amorphous SiO2 with an amorphous ZrO2 overlayer, mean line of the regular Zr atoms inside the amorphous ZrO2 in a stack / PBEsol on HSE06 geometries (remark: one small model of the interface) / standard deviation over atoms of the initial-state Zr 3d shift: 0.24 eV